{"formula": "tetragonal Pd₅Ag", "sg": "P4/mmm, No. 123", "xc": "DFT (LDA)", "lowest optical phonon at the zone centre (negative if imaginary) [cm⁻¹]": 70.05}
{"formula": "rhombohedral Sr₂AuP", "sg": "R3m, No. 160", "xc": "DFT-PBEsol", "lowest optical phonon at the zone centre (negative if imaginary) [cm⁻¹]": 60.58}